HSE06 (relaxed in HSE06) run on nitrogen-on-oxygen substitutional defect in InGaZnO4 (amorphous, 3 K/ps cooling) (remark: a learned potential made the glass; not checked against measurements, and a related check on crystals missed) finished: standard deviation over sites of the effective correlation energy U = 0.47 eV
HSE06 (relaxed in HSE06) run on nitrogen substituting for oxygen in amorphous indium gallium zinc oxide (In:Ga:Zn = 2:1:1) (remark: a learned potential made the glass; not checked against measurements, and a related check on crystals missed) finished: standard deviation over sites of the effective correlation energy U = 0.59 eV
r²SCAN run on N on O's site in amorphous In-Ga-Zn oxide (In:Ga:Zn = 2:3:1) (remark: a learned potential made the glass; not checked against measurements, and a related check on crystals missed; a single hole may be bound too weakly) finished: standard deviation over sites of the effective correlation energy U = 0.55 eV
HISS run on N on O's site in amorphous In-Zn oxide (In:Zn = 5:1) (remark: a learned potential made the glass; not checked against measurements, and a related check on crystals missed; a single hole may be bound too weakly) finished: standard deviation over sites of the effective correlation energy U = 0.67 eV